Relaxed structures from a DFT study of In on Si's site at the Frank partial of vacancy type in Si (Fd-3m)

They can include metastable forms and reference structures, such as a clean host or a free molecule. Learned potentials proposed many of the starting structures, and made any amorphous part.

The defect in the dipole's cell (InSi615, charge -1), relaxed in r2SCAN:
616
Lattice="21.269 -20.057 -2.2998 19.0102 20.057 1.6686 0 0 15.3992" pbc="T T T"
Si 31.864 -7.053 -0.557
Si 34.04 -6.044 -0.588
Si 34.05 -3.648 -0.611
Si 29.593 -3.142 -0.609
Si 36.285 -2.786 -0.622
Si 22.998 -13.382 -0.362
Si 23.03 -11.031 -0.367
Si 29.717 -10.596 -0.447
Si 25.258 -10.158 -0.396
Si 25.291 -7.8 -0.396
Si 20.738 -7.295 -0.358
Si 27.486 -6.807 -0.442
Si 20.734 -4.988 -0.352
Si 27.52 -4.435 -0.429
Si 22.934 -4.211 -0.36
Si 18.599 -1.134 -0.365
Si 18.439 -17.276 -0.339
Si 20.713 -16.522 -0.347
Si 20.743 -14.172 -0.342
Si 16.184 -13.323 -0.303
Si 16.2 -10.96 -0.296
Si 18.482 -10.34 -0.33
Si 18.499 -8.021 -0.337
Si 14.02 -6.883 -0.295
Si 14.038 -4.55 -0.33
Si 16.342 -4.17 -0.345
Si 22.756 -1.931 -0.293
Si 11.759 -9.718 -0.196
Si 11.73 -7.33 -0.165
Si 24.863 -1.112 -0.21
Si 24.829 1.157 -0.166
Si 7.361 -6.055 -0.086
Si 7.395 -3.637 -0.044
Si 9.665 -2.888 -0.049
Si 2.823 -0.38 0.043
Si 7.315 0.439 0.129
Si 27.106 1.38 0.055
Si 9.55 -0.349 0.239
Si 30.727 0.365 1.089
Si 32.965 -0.42 1.196
Si 30.738 -3.891 1.321
Si 32.914 -2.86 1.31
Si 13.182 -1.37 1.276
Si 39.705 -0.376 1.304
Si 37.458 0.397 1.281
Si 30.723 -6.321 1.367
Si 15.461 -1.138 1.434
Si 30.606 2.907 1.378
Si 32.878 3.652 1.369
Si 32.92 6.073 1.408
Si 26.372 -13.253 1.536
Si 26.399 -10.877 1.524
Si 28.58 -9.878 1.484
Si 28.616 -7.49 1.478
Si 24.125 -7.133 1.537
Si 26.33 -3.871 1.514
Si 15.433 1.128 1.533
Si 28.55 7.354 1.484
Si 28.52 9.739 1.513
Si 21.863 -17.285 1.575
Si 24.122 -16.487 1.568
Si 17.318 -14.125 1.613
Si 24.144 -14.124 1.56
Si 19.596 -13.422 1.588
Si 19.624 -11.083 1.59
Si 21.878 -10.314 1.563
Si 15.113 -10.092 1.637
Si 21.899 -7.982 1.562
Si 15.112 -7.748 1.625
Si 17.4 -7.239 1.591
Si 17.423 -4.941 1.58
Si 24.131 -4.806 1.555
Si 19.641 -4.222 1.576
Si 12.969 -3.658 1.594
Si 19.623 -1.915 1.569
Si 21.766 -1.14 1.634
Si 21.665 1.161 1.649
Si 17.542 1.949 1.609
Si 23.77 1.98 1.642
Si 23.922 4.231 1.621
Si 26.264 6.89 1.616
Si 24.083 10.978 1.616
Si 24.097 13.34 1.624
Si 12.842 -10.643 1.71
Si 26.092 -1.595 1.702
Si 17.359 4.228 1.678
Si 12.775 4.421 1.738
Si 26.236 4.553 1.654
Si 19.559 5.007 1.668
Si 19.549 7.314 1.675
Si 14.993 7.809 1.714
Si 21.787 8.042 1.657
Si 15.025 10.168 1.715
Si 21.8 10.36 1.651
Si 17.253 11.045 1.686
Si 17.283 13.398 1.682
Si 19.538 14.191 1.662
Si 19.567 16.541 1.668
Si 21.841 17.293 1.66
Si 8.415 -7.001 1.823
Si 10.659 -6.372 1.785
Si 10.665 -3.953 1.834
Si 12.804 6.799 1.753
Si 10.568 10.599 1.766
Si 3.98 -3.552 1.91
Si 6.251 -2.803 1.898
Si 3.997 2.802 1.943
Si 10.695 3.144 1.932
Si 6.232 3.662 1.934
Si 6.243 6.056 1.909
Si 8.421 7.056 1.877
Si 6.199 -0.389 2.028
Si 27.711 0.114 2.032
Si 3.962 0.408 1.979
Si 10.568 0.678 2.221
Si 29.731 -0.701 2.951
Si 12.606 -0.122 3.142
Si 34.08 0.402 3.15
Si 34.051 -3.65 3.236
Si 29.6 -3.16 3.244
Si 36.284 -2.786 3.227
Si 36.318 -0.392 3.193
Si 31.863 -7.052 3.292
Si 34.039 -6.045 3.26
Si 34.026 2.818 3.275
Si 36.297 3.568 3.261
Si 29.598 3.997 3.331
Si 31.872 7.029 3.349
Si 29.717 -10.596 3.402
Si 27.48 -6.794 3.417
Si 27.512 -4.418 3.43
Si 16.462 -1.898 3.379
Si 29.628 6.414 3.384
Si 18.439 -17.276 3.51
Si 20.712 -16.522 3.502
Si 20.742 -14.172 3.508
Si 22.998 -13.382 3.488
Si 16.182 -13.325 3.546
Si 23.029 -11.031 3.483
Si 18.479 -10.344 3.52
Si 25.257 -10.157 3.455
Si 18.496 -8.027 3.512
Si 25.29 -7.798 3.454
Si 20.733 -7.304 3.492
Si 20.728 -5 3.496
Si 14.041 -4.548 3.52
Si 16.346 -4.167 3.505
Si 22.922 -4.217 3.486
Si 18.605 -1.133 3.483
Si 18.56 1.168 3.537
Si 14.22 1.582 3.45
Si 25.176 7.766 3.545
Si 25.173 10.111 3.532
Si 27.446 10.667 3.459
Si 16.198 -10.963 3.554
Si 14.022 -6.881 3.555
Si 22.783 -1.937 3.556
Si 24.911 -1.204 3.626
Si 20.705 1.938 3.597
Si 27.304 3.651 3.588
Si 13.975 3.868 3.638
Si 20.653 4.243 3.59
Si 16.164 4.821 3.613
Si 22.872 4.953 3.585
Si 16.161 7.148 3.63
Si 22.887 7.252 3.579
Si 18.387 7.997 3.605
Si 18.404 10.33 3.605
Si 13.884 10.888 3.645
Si 20.657 11.104 3.579
Si 13.911 13.265 3.634
Si 20.684 13.442 3.582
Si 16.138 14.14 3.61
Si 22.962 14.142 3.557
Si 16.16 16.504 3.603
Si 18.417 17.304 3.596
Si 11.761 -9.716 3.653
Si 11.732 -7.329 3.685
In 24.91 1.274 3.716
Si 11.668 7.494 3.69
Si 11.705 9.884 3.685
Si 7.361 -6.055 3.764
Si 7.395 -3.637 3.806
Si 9.664 -2.888 3.801
Si 9.55 3.892 3.849
Si 9.562 6.323 3.8
Si 2.822 -0.38 3.891
Si 0.575 0.395 3.868
Si 27.433 1.362 3.942
Si 7.368 2.875 3.862
Si 7.315 0.439 3.979
Si 9.55 -0.349 4.089
Si 30.73 0.348 4.935
Si 13.182 -1.369 5.124
Si 32.967 -0.431 5.05
Si 37.458 0.397 5.129
Si 30.725 -6.326 5.223
Si 30.745 -3.898 5.174
Si 32.92 -2.867 5.16
Si 39.705 -0.375 5.153
Si 30.601 2.893 5.202
Si 32.872 3.652 5.211
Si 28.581 -9.879 5.333
Si 28.617 -7.492 5.329
Si 15.461 -1.137 5.282
Si 32.919 6.072 5.255
Si 28.554 7.356 5.335
Si 21.864 -17.285 5.425
Si 24.122 -16.487 5.417
Si 24.144 -14.124 5.409
Si 19.596 -13.422 5.438
Si 26.372 -13.254 5.386
Si 19.624 -11.084 5.439
Si 26.399 -10.878 5.374
Si 21.878 -10.314 5.413
Si 21.9 -7.982 5.411
Si 17.399 -7.24 5.44
Si 24.125 -7.132 5.387
Si 17.424 -4.941 5.43
Si 24.13 -4.804 5.398
Si 19.643 -4.221 5.423
Si 26.329 -3.867 5.392
Si 12.969 -3.657 5.443
Si 19.628 -1.912 5.415
Si 15.432 1.129 5.378
Si 28.523 9.741 5.369
Si 17.318 -14.125 5.462
Si 15.109 -10.097 5.487
Si 15.11 -7.752 5.474
Si 21.773 -1.138 5.472
Si 21.709 1.163 5.543
Si 17.539 1.95 5.453
Si 17.36 4.229 5.528
Si 23.925 4.23 5.55
Si 26.238 4.562 5.505
Si 19.56 5.007 5.519
Si 26.266 6.897 5.464
Si 19.548 7.314 5.526
Si 21.786 8.044 5.505
Si 21.8 10.361 5.498
Si 17.253 11.046 5.535
Si 24.083 10.978 5.465
Si 24.097 13.34 5.473
Si 17.282 13.398 5.532
Si 19.537 14.191 5.511
Si 19.566 16.541 5.518
Si 21.84 17.293 5.51
Si 12.836 -10.65 5.56
Si 10.66 -6.371 5.635
Si 26.095 -1.588 5.567
Si 12.775 4.422 5.587
Si 12.803 6.8 5.602
Si 14.993 7.809 5.563
Si 15.025 10.169 5.564
Si 10.568 10.6 5.616
Si 8.416 -6.998 5.673
Si 10.665 -3.952 5.684
Si 6.25 -2.802 5.748
Si 8.421 7.056 5.726
Si 3.98 -3.551 5.759
Si 3.961 0.409 5.828
Si 23.808 1.99 5.787
Si 3.997 2.802 5.792
Si 10.694 3.145 5.781
Si 6.232 3.662 5.783
Si 6.243 6.056 5.758
Si 6.197 -0.389 5.877
Si 27.72 0.103 5.911
Si 10.568 0.679 6.071
Si 29.749 -0.693 6.829
Si 36.322 -0.392 7.044
Si 12.606 -0.121 6.991
Si 34.085 0.402 6.996
Si 31.865 -7.055 7.146
Si 34.041 -6.047 7.112
Si 34.053 -3.652 7.088
Si 29.607 -3.151 7.094
Si 36.286 -2.786 7.078
Si 34.025 2.818 7.118
Si 36.296 3.567 7.109
Si 16.459 -1.9 7.227
Si 29.618 3.963 7.178
Si 29.623 6.385 7.231
Si 31.866 7.017 7.197
Si 22.999 -13.382 7.338
Si 23.03 -11.03 7.333
Si 29.718 -10.597 7.252
Si 25.259 -10.157 7.304
Si 25.292 -7.798 7.304
Si 20.739 -7.294 7.341
Si 27.487 -6.805 7.272
Si 20.735 -4.987 7.345
Si 27.525 -4.432 7.286
Si 22.936 -4.21 7.334
Si 18.601 -1.133 7.329
Si 14.221 1.583 7.298
Si 27.447 10.672 7.31
Si 18.439 -17.276 7.359
Si 20.713 -16.522 7.352
Si 20.743 -14.172 7.358
Si 16.184 -13.324 7.396
Si 16.2 -10.961 7.404
Si 18.482 -10.34 7.369
Si 18.5 -8.021 7.362
Si 14.02 -6.884 7.405
Si 14.038 -4.55 7.369
Si 16.343 -4.169 7.354
Si 22.763 -1.929 7.406
Si 18.527 1.167 7.391
Si 20.667 1.935 7.443
Si 27.315 3.671 7.427
Si 20.65 4.245 7.442
Si 22.876 7.297 7.446
Si 25.175 7.772 7.394
Si 25.174 10.116 7.383
Si 20.657 11.104 7.429
Si 20.683 13.442 7.431
Si 22.962 14.142 7.406
Si 18.416 17.305 7.444
Si 11.76 -9.719 7.503
Si 11.73 -7.331 7.534
Si 24.872 -1.109 7.475
Si 13.974 3.869 7.487
Si 16.163 4.822 7.462
Si 22.854 5.009 7.455
Si 16.159 7.149 7.48
Si 11.667 7.495 7.539
Si 18.385 7.998 7.455
Si 11.704 9.885 7.535
Si 18.404 10.331 7.455
Si 13.883 10.889 7.494
Si 13.91 13.266 7.483
Si 16.137 14.14 7.459
Si 16.159 16.504 7.452
Si 7.361 -6.053 7.614
Si 24.838 1.155 7.639
Si 9.562 6.323 7.649
Si 7.395 -3.635 7.656
Si 9.664 -2.888 7.65
Si 2.822 -0.379 7.741
Si 0.576 0.395 7.717
Si 7.367 2.876 7.711
Si 9.549 3.892 7.699
Si 7.314 0.439 7.827
Si 27.119 1.382 7.752
Si 9.548 -0.35 7.937
Si 30.749 0.353 8.792
Si 32.981 -0.427 8.902
Si 30.743 -3.893 9.026
Si 32.92 -2.866 9.011
Si 13.18 -1.371 8.972
Si 39.707 -0.376 9.004
Si 37.461 0.397 8.98
Si 30.726 -6.323 9.073
Si 15.459 -1.137 9.13
Si 30.618 2.898 9.065
Si 32.886 3.651 9.064
Si 32.92 6.071 9.105
Si 26.372 -13.254 9.236
Si 26.4 -10.878 9.224
Si 28.583 -9.884 9.187
Si 28.621 -7.497 9.183
Si 24.128 -7.133 9.236
Si 26.321 -3.858 9.227
Si 15.419 1.129 9.233
Si 28.553 7.345 9.182
Si 28.522 9.735 9.215
Si 21.863 -17.285 9.275
Si 24.122 -16.487 9.267
Si 17.32 -14.124 9.313
Si 24.144 -14.124 9.26
Si 19.597 -13.421 9.288
Si 19.625 -11.082 9.289
Si 21.879 -10.312 9.263
Si 15.109 -10.098 9.337
Si 21.9 -7.979 9.261
Si 15.108 -7.753 9.324
Si 17.398 -7.242 9.29
Si 17.421 -4.944 9.279
Si 24.128 -4.805 9.251
Si 19.639 -4.224 9.273
Si 12.968 -3.658 9.292
Si 19.611 -1.917 9.265
Si 21.754 -1.146 9.326
Si 17.524 1.952 9.309
Si 26.263 6.9 9.313
Si 24.082 10.981 9.316
Si 24.097 13.343 9.324
Si 12.835 -10.651 9.41
Si 26.075 -1.57 9.41
Si 21.692 1.155 9.375
Si 17.355 4.232 9.379
Si 23.94 4.191 9.36
Si 12.773 4.423 9.435
Si 26.247 4.564 9.35
Si 19.555 5.009 9.368
Si 19.545 7.317 9.377
Si 14.991 7.811 9.411
Si 21.777 8.065 9.368
Si 15.024 10.17 9.413
Si 21.795 10.378 9.356
Si 17.251 11.047 9.384
Si 17.282 13.399 9.381
Si 19.536 14.195 9.359
Si 19.566 16.543 9.366
Si 21.84 17.294 9.359
Si 8.415 -7.001 9.522
Si 10.659 -6.372 9.485
Si 10.664 -3.953 9.533
Si 23.834 1.919 9.516
Si 12.802 6.801 9.451
Si 10.569 10.598 9.468
Si 3.98 -3.549 9.609
Si 6.251 -2.801 9.598
Si 3.997 2.802 9.642
Si 10.694 3.144 9.63
Si 6.232 3.662 9.633
Si 6.243 6.056 9.608
Si 8.422 7.056 9.576
Si 6.198 -0.388 9.728
Si 27.69 0.135 9.733
Si 3.962 0.409 9.678
Si 10.564 0.677 9.918
Si 29.724 -0.671 10.657
Si 12.598 -0.127 10.84
Si 34.092 0.404 10.849
Si 34.054 -3.65 10.939
Si 29.595 -3.139 10.94
Si 36.288 -2.786 10.929
Si 36.327 -0.392 10.896
Si 31.866 -7.054 10.995
Si 34.042 -6.046 10.962
Si 34.031 2.818 10.973
Si 36.301 3.569 10.961
Si 29.619 3.965 11.034
Si 31.866 7.016 11.047
Si 29.721 -10.603 11.102
Si 27.484 -6.793 11.115
Si 27.512 -4.415 11.13
Si 16.453 -1.9 11.077
Si 14.203 1.582 11.148
Si 29.622 6.386 11.083
Si 18.44 -17.275 11.211
Si 20.713 -16.521 11.203
Si 20.743 -14.171 11.208
Si 22.999 -13.381 11.187
Si 16.184 -13.324 11.246
Si 23.031 -11.029 11.183
Si 18.482 -10.34 11.219
Si 25.259 -10.156 11.154
Si 18.499 -8.022 11.212
Si 25.293 -7.797 11.154
Si 20.738 -7.295 11.191
Si 20.732 -4.988 11.196
Si 14.037 -4.55 11.219
Si 16.343 -4.17 11.204
Si 22.933 -4.211 11.186
Si 18.595 -1.135 11.18
Si 18.535 1.165 11.232
Si 25.176 7.77 11.245
Si 25.173 10.115 11.232
Si 27.446 10.667 11.158
Si 16.2 -10.961 11.254
Si 14.019 -6.884 11.254
Si 22.757 -1.932 11.256
Si 24.868 -1.116 11.333
Si 20.677 1.937 11.29
Si 27.315 3.671 11.278
Si 13.97 3.87 11.337
Si 20.649 4.244 11.289
Si 16.157 4.825 11.312
Si 22.867 4.967 11.283
Si 16.156 7.152 11.329
Si 22.885 7.267 11.277
Si 18.381 8.001 11.304
Si 18.402 10.334 11.305
Si 13.884 10.888 11.345
Si 20.65 11.121 11.279
Si 13.912 13.265 11.334
Si 20.68 13.454 11.282
Si 16.138 14.14 11.31
Si 22.961 14.145 11.257
Si 16.161 16.503 11.303
Si 18.418 17.304 11.296
Si 11.759 -9.72 11.353
Si 11.73 -7.331 11.384
Si 24.832 1.151 11.434
Si 11.669 7.493 11.39
Si 11.706 9.882 11.386
Si 7.361 -6.053 11.463
Si 7.395 -3.635 11.505
Si 9.664 -2.887 11.5
Si 9.55 3.891 11.549
Si 9.563 6.321 11.499
Si 2.823 -0.379 11.591
Si 0.577 0.395 11.568
Si 27.11 1.381 11.602
Si 7.368 2.875 11.562
Si 7.314 0.439 11.679
Si 9.549 -0.349 11.789
Si 30.736 0.359 12.638
Si 32.972 -0.425 12.746
Si 13.18 -1.371 12.825
Si 37.463 0.398 12.832
Si 30.725 -6.319 12.919
Si 30.738 -3.885 12.872
Si 32.918 -2.863 12.859
Si 39.709 -0.375 12.854
Si 30.617 2.901 12.92
Si 32.886 3.651 12.915
Si 28.583 -9.884 13.03
Si 28.622 -7.497 13.023
Si 15.458 -1.137 12.982
Si 32.92 6.071 12.956
Si 28.552 7.347 13.034
Si 21.864 -17.284 13.125
Si 24.122 -16.487 13.117
Si 24.144 -14.124 13.109
Si 19.596 -13.421 13.137
Si 26.372 -13.254 13.085
Si 19.625 -11.082 13.139
Si 26.4 -10.878 13.073
Si 21.879 -10.313 13.112
Si 21.9 -7.98 13.111
Si 17.397 -7.242 13.14
Si 24.127 -7.134 13.086
Si 17.421 -4.944 13.13
Si 24.126 -4.806 13.103
Si 19.639 -4.225 13.125
Si 26.318 -3.859 13.08
Si 12.968 -3.658 13.143
Si 19.608 -1.918 13.115
Si 15.415 1.129 13.073
Si 17.517 1.953 13.143
Si 28.522 9.735 13.065
Si 17.319 -14.124 13.163
Si 15.109 -10.097 13.187
Si 15.108 -7.753 13.174
Si 21.75 -1.147 13.177
Si 21.688 1.154 13.224
Si 17.354 4.233 13.225
Si 23.94 4.19 13.208
Si 26.247 4.564 13.202
Si 19.554 5.011 13.215
Si 26.263 6.899 13.165
Si 19.545 7.318 13.222
Si 21.778 8.063 13.193
Si 21.796 10.377 13.192
Si 17.252 11.047 13.236
Si 24.082 10.981 13.164
Si 24.097 13.343 13.173
Si 17.282 13.399 13.232
Si 19.536 14.195 13.214
Si 19.566 16.543 13.22
Si 21.841 17.294 13.21
Si 12.836 -10.651 13.26
Si 10.659 -6.372 13.334
Si 26.069 -1.573 13.269
Si 23.832 1.917 13.312
Si 12.774 4.422 13.288
Si 12.803 6.799 13.303
Si 14.992 7.81 13.264
Si 15.024 10.169 13.265
Si 10.57 10.598 13.318
Si 8.415 -6.999 13.371
Si 10.664 -3.953 13.383
Si 6.251 -2.803 13.448
Si 8.424 7.051 13.426
Si 3.98 -3.551 13.459
Si 3.962 0.408 13.529
Si 3.997 2.802 13.492
Si 10.694 3.145 13.481
Si 6.232 3.661 13.483
Si 6.243 6.055 13.458
Si 6.198 -0.389 13.578
Si 27.684 0.131 13.586
Si 10.569 0.679 13.771
Si 29.721 -0.672 14.506
Si 36.322 -0.392 14.743
Si 12.607 -0.122 14.693
Si 34.085 0.404 14.697
Si 34.026 2.819 14.826
Si 36.298 3.569 14.811
Si 16.457 -1.9 14.928
Si 29.616 3.968 14.887
Si 29.621 6.389 14.935
Si 31.865 7.017 14.898
Si 14.222 1.582 15.003
Si 27.446 10.671 15.007
Si 18.514 1.166 15.069
Si 20.649 1.938 15.126
Si 27.313 3.669 15.13
Si 20.647 4.247 15.134
Si 22.853 5.006 15.111
Si 22.877 7.294 15.109
Si 25.176 7.771 15.096
Si 25.174 10.115 15.081
Si 20.657 11.103 15.13
Si 20.684 13.441 15.132
Si 22.962 14.142 15.107
Si 18.417 17.305 15.147
Si 13.974 3.868 15.188
Si 16.163 4.821 15.163
Si 16.16 7.148 15.18
Si 11.668 7.493 15.241
Si 18.386 7.998 15.155
Si 11.706 9.882 15.236
Si 18.404 10.33 15.155
Si 13.884 10.889 15.196
Si 13.911 13.266 15.185
Si 16.138 14.14 15.161
Si 16.161 16.504 15.154
Si 0.577 0.396 15.419
Si 7.368 2.875 15.412
Si 9.55 3.891 15.4
Si 9.563 6.321 15.351
